First-principles data

We ran r2SCAN on HSE06 geometries on a zinc-on-aluminum substitution neighboring a zinc-on-aluminum substitution (Zn_Al–Zn_Al) in α-alumina (space group R-3c) (charge 0, spin 1, about Ci symmetry, nucleus: O with 2 Al at 1.85 to 1.94 Å and 2 Zn at 1.98 to 2.16 Å, with the most spin, mean of 2 alike) (remark: HSE06, which gave the structure, may spread the hole too far) and found that its nuclear quadrupole coupling constant of ¹⁷O is -7.34 MHz and its Voronoi atomic spin population ρ is 0.426 electrons.
We ran hybrid DFT (HSE06) on Ti on Hf's site next to interstitial O in monoclinic HfO2 (space group P21/c) (charge -1, spin 1/2, about C1 symmetry, nucleus: O with 3 Hf at 2.05 to 2.10 Å, 4.43 Å from the atom with the most spin) (remark: this charge is never the stable one; the sign means little, as η is near 1) and found that its nuclear quadrupole coupling constant of ¹⁷O is -0.87 MHz and its EFG asymmetry parameter η is 0.93.
We ran r2SCAN on HSE06 geometries on a lanthanum-on-zirconium substitution neighboring a niobium-on-zirconium substitution (La_Zr–Nb_Zr) in baddeleyite (zirconia) (charge -1, spin 1/2, about C1 symmetry, nucleus: O with 1 Zr at 2.02 Å, 1 Nb at 2.03 Å and 1 La at 2.41 Å, 2.03 Å from the atom with the most spin) and found that its nuclear quadrupole coupling constant of ¹⁷O is -1.81 MHz and its Voronoi atomic spin population ρ is 0.035 electrons.
When an aluminum-on-hafnium substitution neighboring a tungsten-on-hafnium substitution (Al_Hf–W_Hf) in HZO (HfZrO4) (space group Pc) (polar orthorhombic phase, Hf and Zr in alternate (001) planes, charge -2, spin 3/2, about C1 symmetry, nucleus: O with 2 Zr at 2.01 to 2.14 Å and 1 W at 2.07 Å, 2.07 Å from the atom with the most spin) is calculated with DD-PBE0 on HSE06 geometries (remark: the sign means little, as η is near 1), the nuclear quadrupole coupling constant of ¹⁷O is -2.09 MHz.
When an iridium-on-titanium substitution (Ir_Ti) in rutile titanium dioxide (charge +2, spin 3/2, about D2h symmetry, nucleus: O with 3 Ti at 1.93 to 2.00 Å, 3.5 Å from the atom with the most spin, mean of 4 alike) is calculated with hybrid DFT (HSE06) (remark: the sign means little, as η is near 1), the nuclear quadrupole coupling constant of ¹⁷O is 1.53 MHz and the EFG asymmetry parameter η is 0.97.